DFT-r2SCAN gives Sn6PbSi3 [Cm] a shortest distance from Pb to its first shell of neighbours of 2.700 Å and a longest distance from Pb to its first shell of neighbours of 2.903 Å. DFT-PBE predicts that Be1 Pb2 Sr1 Ti1 [P4/nmm, No. 129] ((001) plane strained biaxially by +1.5%, remaining dimensions unchanged) (remark: doubtful) has a shortest distance from Pb to its first shell of neighbours of 2.607 Å and a longest distance from Pb to its first shell of neighbours of 2.758 Å. rev-vdW-DF2 predicts that Pb1 S1 Sn1 Te1 [R3m, No. 160] (under 4.5 GPa pressure) (remark: doubtful) has a shortest distance from Pb to its first shell of neighbours of 2.928 Å. DFT-PBEsol gives Hg1 Pb2 Sn1 [Cm, No. 8] a shortest distance from Pb to its first shell of neighbours of 3.204 Å and a longest distance from Pb to its first shell of neighbours of 3.536 Å.